DFT results

When the uncharged aqueous species [RuF₆(H₂O)] (pentagonal bipyramidal, triplet) is calculated with ωB97M-V/SMD//B3LYP-D4 with no outer waters, the lowest Wiberg bond order from Ru to F is 0.64, the highest Wiberg bond order from Ru to F is 0.68 and the Wiberg bond order from Ru to water is 0.43.